[rVV10] monoclinic Mo2TiS5Se (Cm, no. 8), sheet, 1L (remark: doubtful: the gap is so narrow that the bands may be crossed or inverted): theoretical E_gap = 0.10 eV
[HSE] hexagonal HNiOCl (P63mc, no. 186): theoretical E_gap = 4.37 eV